Calculated properties

1. tetragonal La2InTe (P4/mmm): r²SCAN theoretical density 6.165 g/cm³, nearest-neighbor distance averaged over all atoms 3.271 Å, lattice parameter along the a axis 4.627 Å, c lattice constant 6.546 Å, average distance from the In site to its 6 nearest neighbors 3.272 Å
2. orthorhombic Ag3Al5 (Fmm2): GGA-PBEsol electrical resistivity at 300 K 7.9 μΩ cm
3. tetragonal NiFeS2 (P-4m2): r²SCAN+rVV10 (remark: doubtful) Hill shear modulus 15.50 GPa, E_VRH 39.90 GPa, highest zone-center phonon frequency of the computed cell 358.9 cm-1, VRH Poisson's ratio 0.287
4. orthorhombic ZnHg3Se4 (Amm2): LDA frequency of the lowest Γ-point optical mode (negative values denote imaginary frequencies) 15.54 cm-1
5. rhombohedral RbOsF6 (R-3): r²SCAN maximum spin magnetic moment on a single atom 1.675 μB
6. monoclinic PNO (Cc), +1% biaxial strain in the (001) plane: DSH calculated band gap 8.58 eV
7. tetragonal BaSr3Ni4Si4 (I4mm): HSE06 average volume per atom 24.5 Å3/atom
8. monoclinic Ba2Cu3AgO4 (C2/m), -2% uniaxial strain along [010]: r²SCAN average volume per atom 16.9 Å3/atom
9. GeSi2C3 (Cm), +2% biaxial strain in the (001) plane: GGA-PBEsol lattice parameter along the a axis 10.64 Å, cell length b 3.192 Å, c lattice constant 4.547 Å, theoretical density 3.934 g/cm³, nearest-neighbor distance averaged over all atoms 1.782 Å, minimum first-shell distance around Si 1.932 Å
10. tetragonal Ga2AlBN4 (P-42m), +1.5% biaxial strain in the (001) plane: SOGGA energy difference ΔE with respect to the unstrained lattice 4.321 meV per atom, average in-plane stress (σ_xx + σ_yy)/2 (tensile > 0) 4.883 GPa
11. Nb2W (I4/mmm): RPA@r²SCAN formation energy -0.01 eV atom⁻¹
12. orthorhombic Ag2SiTe3 (Cmc21): LDA m_e* 0.08 m₀
13. tetragonal BaZnSnSi2 (I-4m2): r²SCAN average volume per atom 23.5 Å3/atom
14. Nb2W2MoC5 (P3m1): GGA-PBEsol electrical resistivity at 300 K 33.1 μΩ cm
15. AuIn2AsTe2 (I-4m2): r²SCAN+D4 formation energy -0.30 eV atom⁻¹
16. tetragonal Ag3InAl2Se6 (I-4): MACE-MPA-0 (machine-learned potential) formation energy -0.57 eV atom⁻¹